Simulation summary

Within DFT (PBEsol), HfRhSi (space group Pnma) is found to have a shear modulus of 107 GPa and a modulus of elasticity of 274 GPa.